Computed values

Q: What does r2SCAN+rVV10 give for Na₂SiS₃ [Cc]?
A: The crystal density is 2.03 g cm⁻³, the decomposition energy (negative if stable) is 69 meV/atom and the cohesive energy is 3.84 eV atom⁻¹.